First-principles data

## N2SrZn2 (#10), -1.6% uniaxial strain along [100]
optB88-vdW results
volume: 15.0 Å^3/atom

## In2AlGaO6 (Cm), -4.5% biaxial strain in the (100) plane
DFT-PBEsol results
total energy per atom referenced to zero strain: 40.47 meV per atom
mean in-plane stress σ∥ (positive = tensile): -11.89 GPa

## Ga2SeTe (#186), +1.5% biaxial strain in the (0001) plane
PBE+D3(BJ) results
remark: without LO-TO splitting
highest-frequency Γ mode without LO–TO splitting: 282 cm⁻¹

## InBPAs (Pmm2)
PET-OMat-S (machine-learned potential) results
bulk modulus: 81 GPa